r2SCAN predicts that trigonal Hg4Ti3B4(0001) surface in P-3m1, No. 164 has a surface formation energy of 0.36 J/m².

r2SCAN predicts that GaLiSi2O6 clinopyroxene(110) surface in C2/c, No. 15 has a surface formation energy of 0.87 J/m².

r2SCAN gives monoclinic TaDyCa2O6(110) surface in P21/c, No. 14 a surface formation energy of 1.30 J/m².

r2SCAN predicts that the (10-10) surface of Cu3AuO4 in P-6m2 has a surface formation energy of 0.73 J/m².

r2SCAN gives the (110) surface of ScBO3 in Cmcm a surface formation energy of 0.76 J/m².

r2SCAN gives hexagonal PtTa2C(0001) surface in P63/mmc, No. 194 a surface formation energy of 2.33 J/m².

r2SCAN predicts that orthorhombic Ni2BaP4(133) surface in Fddd, No. 70 (NSP calculation) has a surface formation energy of 0.77 J/m².

r2SCAN gives orthorhombic Os2GeSi2(110) surface in Pbcn, No. 60 (remark: may be polar) a surface formation energy of 1.91 J/m².

r2SCAN predicts that monoclinic In2Tl2PtPd3Ba2(111) surface in C2, No. 5 has a surface formation energy of 0.74 J/m².

r²SCAN+rVV10 predicts that the (101) surface of CaYGaSe4 in Pnma has a surface formation energy of 0.62 J/m².

r2SCAN predicts that cubic SnIn3Pd2(211) surface in Pn-3m, No. 224 has a surface formation energy of 0.96 J/m².

r2SCAN gives AlB2-type scandium diboride(11-22) surface a surface formation energy of 2.72 J/m².

r2SCAN predicts that cubic AlBeCo2(210) surface in Fm-3m, No. 225 (NSP calculation) has a surface formation energy of 2.97 J/m².

r²SCAN+rVV10 predicts that orthorhombic ZnMg3N2F2(001) surface in Imm2, No. 44 has a surface formation energy of 1.04 J/m².

r2SCAN gives rhombohedral W2Ba3O9(10-14) surface in R-3c, No. 167 a surface formation energy of 0.61 J/m².

r2SCAN gives tetragonal Zn4CuBa4Cs2Ge4Si25(112) surface in I-4, No. 82 a surface formation energy of 0.90 J/m².

r2SCAN gives hexagonal SnPt3(0001) surface in P63/mmc, No. 194 a surface formation energy of 1.27 J/m².

r2SCAN predicts that cubic Ga4W(111) surface in Im-3m, No. 229 has a surface formation energy of 1.59 J/m².

r2SCAN gives monoclinic Zr4As2O13(201) surface in C2, No. 5 a surface formation energy of 0.72 J/m².

PBEsol predicts that the (110) surface of Nb3Se2S4 in P42/n has a surface formation energy of 0.54 J/m².

r²SCAN+rVV10 gives triclinic Be3GeTe5(111) surface in P1, No. 1 (remark: may be polar) a surface formation energy of 0.48 J/m².

r²SCAN+rVV10 predicts that monoclinic SnCd2GeN4(110) surface in Pc, No. 7 (remark: may be polar) has a surface formation energy of 1.74 J/m².

r2SCAN predicts that the (100) surface of Sr5O2(AsO3)(AsO4) in P1 has a surface formation energy of 0.60 J/m².

r2SCAN gives monoclinic InAu7CuNb(001) surface in Cm, No. 8 a surface formation energy of 0.91 J/m².

r2SCAN gives the (211) surface of Mg17Zn12 in I-43m a surface formation energy of 0.84 J/m².

PBEsol gives o-Ni4B3(201) surface (NSP calculation) a surface formation energy of 2.67 J/m².

r²SCAN+rVV10 gives monoclinic ZrIn3Sc2CuNa4S12(223) surface in C2/m, No. 12 a surface formation energy of 0.53 J/m².

PBEsol gives hexagonal TiHfC(10-12) surface in P63/mmc, No. 194 a surface formation energy of 2.28 J/m².

r2SCAN gives hexagonal Nd3NaSiS7(20-21) surface in P63, No. 173 a surface formation energy of 0.65 J/m².

r2SCAN gives monoclinic TiSi11N16(30-2) surface in Pm, No. 6 (remark: may be polar) a surface formation energy of 2.33 J/m².

r2SCAN gives trigonal Zr2Tb4N5(01-14) surface in P-3m1, No. 164 a surface formation energy of 1.17 J/m².

r2SCAN predicts that rhombohedral LuKO2(10-14) surface in R-3m, No. 166 has a surface formation energy of 0.70 J/m².